{"compound": "ordered In0.75Al0.25Sb0.75As0.25", "space_group": "No. 6", "method": "MS-PBEl", "energy of mixing from In3AlSb4 and In3AlAs4 in the Amm2 structure [meV/atom]": 17.70}